tetragonal Sc2TiSi2 (#127) by r2SCAN -> Néel temperature 479 K, magnetic ordering temperature in the mean-field approximation 621 K, Curie–Weiss temperature 294 K, magnon bandwidth 254 meV, speed of the fastest magnons 35 km s⁻¹, slowest spin-wave velocity v_sw 29 km s⁻¹
monoclinic FeNi (#12) by r2SCAN + spin-orbit coupling -> Fe orbital moment for magnetization along the b axis 0.046 Bohr magnetons, Fe orbital moment for magnetization along [1 0 0.09] 0.046 Bohr magnetons
tetragonal BaSr4Te5 (#139), holes by HSE06 + spin-orbit coupling -> maximum PF/τ at room temperature 5.4 ×10¹⁰ W/(m K² s), maximum PF/τ at 600 K 14 ×10¹⁰ W/(m K² s), maximum PF/τ at 900 K 24 ×10¹⁰ W/(m K² s)
Sr2Zr3O8 (C2/m), Li on Sr's site by DD-RSH-CAM -> E(0/1-) - E_VBM 2.24 eV, E_CBM - E(0/1-) 4.95 eV
La4AuGe (Pnma), 197Au Mössbauer spectrum by r2SCAN -> quadrupole splitting (QS) at the Au site 1.59 mm/s, V_zz(Au) 15.0 ×10²¹ V/m², electric field gradient asymmetry η at the gold nucleus 0.12
silica(111) (α-cristobalite structure) covered by molybdenum(110) by r2SCAN+rVV10 (remark: this method failed a lab check: a work of adhesion's change between two substrates) -> work of interfacial separation per unit area 0.76 J m-2, work of adhesion (lesser of the work of separation and twice the metal surface energy) 0.76 J m-2, contact angle (CA) 141 °
La5Au2Sb (I4/mcm), 197Au Mössbauer spectrum by r2SCAN -> quadrupole splitting (QS) at the Au site 0.82 mm/s, V_zz(Au) 7.38 ×10²¹ V/m², electric field gradient asymmetry η at the gold nucleus 0.56
orthorhombic NbFeNiRu (#47) by r2SCAN + spin-orbit coupling -> Ni orbital magnetic moment (spin quantization axis along a) 0.007 Bohr magnetons, Ru orbital magnetic moment (spin quantization axis along a) 0.014 Bohr magnetons
tetragonal BaScMgPt2 (#119) by r2SCAN -> V_zz(Pt) -24.2 ×10²¹ V/m², electric field gradient asymmetry η at the platinum nucleus 0.65
tetragonal Hf4NiIr (#97), 193Ir Mössbauer resonance by r2SCAN -> quadrupole splitting (QS) at the Ir site -1.82 mm/s, V_zz(Ir) -11.8 ×10²¹ V/m², electric field gradient asymmetry η at the iridium nucleus 0.00
monoclinic CuNb13O33 (#12), F_O, site 4i at 0.2 0 0.53, in the growth that favours it most by r2SCAN with HSE06 band edges (remark: further charges may be stable; By its imaginary polar vibration the perfect crystal would distort at 0 K, and these numbers are for the undistorted form) -> defect formation energy E^f for a mid-gap Fermi level -0.14 eV
tetragonal Y2Sc2Sn2N (#139) by r2SCAN -> quadratic spin-wave dispersion coefficient 1500 meV Å², exchange stiffness coefficient 3.7 pJ/m
tetragonal MgRuSbO6 (#102) by r2SCAN + spin-orbit coupling -> magnetocrystalline anisotropy constant -1.98 MJ/m³, MAE -1.2 meV per magnetic atom
tetragonal Sr2AuIn (#123) by r2SCAN -> V_zz(Au) -4.11 ×10²¹ V/m², electric field gradient asymmetry η at the gold nucleus 0.00
orthorhombic PtSnSe (#29), V_Se by DD-RSH-CAM (remark: further charges may be stable) -> E(2+/0) - E_VBM 0.26 eV, E_CBM - E(2+/0) 0.20 eV
MnPd4Au (Cmmm) by r2SCAN -> unsigned quadrupole coupling constant (QCC) of Au 128 MHz, maximum gold nuclear quadrupole resonance (NQR) frequency 64.9 MHz
orthorhombic Na3IrO4 (#65) by r2SCAN -> V_zz(Ir) -17.5 ×10²¹ V/m², electric field gradient asymmetry η at the iridium nucleus 0.40, unsigned quadrupole coupling constant (QCC) of Ir 345 MHz, maximum iridium nuclear quadrupole resonance (NQR) frequency 177 MHz
orthorhombic BaAu2P4(011)/cubic silicon(111) by r2SCAN+rVV10 -> interface separation energy 1.76 J m-2, interface dipole -0.31 eV
monoclinic La2YInO6 (#14), holes by HSE06 + spin-orbit coupling -> maximum PF/τ at 600 K 33 ×10¹⁰ W/(m K² s), maximum PF/τ at 900 K 36 ×10¹⁰ W/(m K² s)
triclinic C10H15AuClOP (#2), 197Au Mössbauer resonance by r2SCAN+rVV10 -> quadrupole splitting (QS) at the Au site -5.72 mm/s, V_zz(Au) -53.8 ×10²¹ V/m², electric field gradient asymmetry η at the gold nucleus 0.15
monoclinic GaAl2P3 (#9), V_Ga by r2SCAN with HSE06 band edges (remark: further charges may be stable) -> ZPL position for electron capture by a center of charge +3 1.71 eV, structural relaxation energy after a defect of charge +3 captures an electron 0.42 eV, average phonon energy ⟨ħω⟩ for electron trapping at a defect of charge +3 18 meV, E_em (radiative e⁻ capture, initial charge +3) 1.29 eV, emission FWHM at room temperature for electron capture in charge state +3 0.35 eV
orthorhombic CoMnTe (#63) by r2SCAN + spin-orbit coupling -> Mn orbital magnetic moment (spin quantization axis along a) 0.030 Bohr magnetons, Te orbital magnetic moment (spin quantization axis along a) 0.030 Bohr magnetons, Co orbital moment for magnetization along the b axis 0.039 Bohr magnetons, Mn orbital moment for magnetization along the b axis 0.025 Bohr magnetons, Te orbital moment for magnetization along the b axis 0.033 Bohr magnetons
Ti(0001) on TaSi2(11−21) (C40 structure) by r2SCAN+rVV10 (remark: this method failed its lab check) -> contact angle (CA) 12 °
orthorhombic TaCoNiRh (#47) by r2SCAN + spin-orbit coupling -> magnetocrystalline anisotropy constant 0.0002 MJ/m³, MAE 0.0001 meV per magnetic atom
trigonal PdAuIn2 (#164) by r2SCAN -> unsigned quadrupole coupling constant (QCC) of Au 437 MHz, maximum gold nuclear quadrupole resonance (NQR) frequency 219 MHz
monoclinic manganese metavanadate (#12) by r2SCAN+U shifted to the HSE06 gap -> photon energy hν at the 10 per micron onset of direct absorption 3.36 eV
tetragonal Cu2BeGeTe4 (#82) by GW (G0W0@HSE06) -> calculated band gap 0.9 eV
tetragonal Hf2Au2In (#136) by r2SCAN -> V_zz(Au) 13.8 ×10²¹ V/m², electric field gradient asymmetry η at the gold nucleus 0.59, unsigned quadrupole coupling constant (QCC) of Au 182 MHz, maximum gold nuclear quadrupole resonance (NQR) frequency 96.4 MHz
monoclinic cobalt metaphosphate (#15), at 600 K by r2SCAN+U -> Γ_4ph as a percentage of Γ_total for heat-carrying phonons 30, Wigner coherence term as a percentage of total κ_L 45
monoclinic Ag2Te2S (#12) by r2SCAN+rVV10 -> lowest plasmon energy 15.16 eV, luminous transmittance of a 10 nm thick film 65 %, spectral width of the hyperbolic regime 0.00 eV
3R-silver indium oxide, neutral V_In, In-rich by r2SCAN (remark: ends as Ag on In's site beside a vacancy of Ag) -> formation energy 6.5 eV
orthorhombic Sc2IrPdAl4 (#38), 193Ir Mössbauer resonance by r2SCAN -> quadrupole splitting (QS) at the Ir site -1.40 mm/s, V_zz(Ir) -8.20 ×10²¹ V/m², electric field gradient asymmetry η at the iridium nucleus 0.80